Computed values

## V₂Au (space group C2/m)
PET-OMat-S (machine-learned potential) results
volume: 15 Å³ per atom

## MgScAl6 (space group P4/mmm), +1% biaxial strain in the (001) plane
PET-OMAD-S (machine-learned potential) results
volume: 17 Å³ per atom